First-principles data

* CdPbCl6 (space group R-3): GGA-PBEsol bulk elastic modulus 23 GPa
* AgLuO₂ (space group P6₃/mmc, #194): r²SCAN bulk elastic modulus 123 GPa
* IO₆PtRb (space group P312, #149), keeping the KPtO₆I lattice: MACE-MPA-0 (machine-learned potential) bulk elastic modulus 58 GPa
* Y2Pd2O5 (space group P42/m), on the lattice of Y2Co2O5: PET-OMat-S (machine-learned potential) bulk elastic modulus 203 GPa
* CGe₆Si₆Sn (space group R3m, #160): MACE-MPA-0 (machine-learned potential) bulk elastic modulus 74 GPa
* Ca₂GeSe₈SnSr₄ (space group C2/m, #12): PET-OMat-S (machine-learned potential) bulk elastic modulus 45 GPa
* Ag4Au5Pd (space group P2/m): r²SCAN bulk elastic modulus 135 GPa
* CaCo₂GaY (space group Imm2, #44): GGA-PBEsol bulk elastic modulus 89 GPa